First-principles data

Formula	Symmetry	Theory	Result
orthorhombic PuPO	Cmcm, #63	DFT-r2SCAN	DOS(EF) 0.73 per eV per atom; unenhanced Sommerfeld coefficient γ 5.19 mJ/(mol K²)
tetragonal MgCoPt2	P4/mmm, #123	DFT-r2SCAN	DOS(EF) 0.38 per eV per atom; unenhanced Sommerfeld coefficient γ 3.60 mJ/(mol K²)
Ba2MgPd	R3m	r²SCAN+rVV10	DOS(EF) 0.46 per eV per atom; unenhanced Sommerfeld coefficient γ 4.28 mJ/(mol K²)
monoclinic AgMnPtO6	C2/c, #15	DFT-r2SCAN	DOS(EF) 0.53 per eV per atom; unenhanced Sommerfeld coefficient γ 11.25 mJ/(mol K²); DOS at the Fermi level (SOC included) 0.53 per eV per atom
Y2Ga3	Cmcm	DFT-r2SCAN	DOS(EF) 0.41 per eV per atom; unenhanced Sommerfeld coefficient γ 4.85 mJ/(mol K²)
tetragonal Sr6ZnIn	I4/mmm, #139	DFT-r2SCAN	DOS(EF) 0.52 per eV per atom; unenhanced Sommerfeld coefficient γ 9.76 mJ/(mol K²)
Sr2MgGa2	P4/mbm	DFT-r2SCAN	DOS(EF) 0.73 per eV per atom; unenhanced Sommerfeld coefficient γ 8.65 mJ/(mol K²)
rhombohedral Y2FeAl3	R-3m, #166	DFT-r2SCAN	DOS(EF) 0.67 per eV per atom; unenhanced Sommerfeld coefficient γ 9.48 mJ/(mol K²)
FeMoN2	P63/mmc	DFT-r2SCAN	DOS(EF) 0.21 per eV per atom; unenhanced Sommerfeld coefficient γ 1.96 mJ/(mol K²)
orthorhombic La3CuO	Cmcm, #63	DFT-r2SCAN	DOS(EF) 0.64 per eV per atom; unenhanced Sommerfeld coefficient γ 7.50 mJ/(mol K²)
Sr2Ca3Mg2	Cmmm	DFT-r2SCAN	DOS(EF) 0.93 per eV per atom; unenhanced Sommerfeld coefficient γ 15.40 mJ/(mol K²)
tetragonal Ca6MgAg	I4/mmm, #139	DFT-r2SCAN	DOS(EF) 0.75 per eV per atom; unenhanced Sommerfeld coefficient γ 14.24 mJ/(mol K²)